Calculated properties

crystal & space group & system & theory & formation energy [eV] \\
\hline
L10 PdPt & P4/mmm & neutral Pt-on-Pd antisite, 32-atom cell, Pt-rich & r2SCAN+D3(BJ)-ATM & -0.05 \\